Computed values

With r2SCAN, we obtain for vanadium disilicide (P6222, No. 180) (C40 structure, (11-21)[-12-1-3] shear, all other stress components relaxed) a V-Si bond length (most elongated bond of this type) under a shear strain of 17.5% of 2.892 Å, a V-Si bond length (most elongated bond of this type) under a shear strain of 21% of 3.013 Å, a V-Si bond length (most elongated bond of this type) under a shear strain of 22.8% of 3.080 Å and a V-Si bond length (most elongated bond of this type) under a shear strain of 24.5% of 3.171 Å.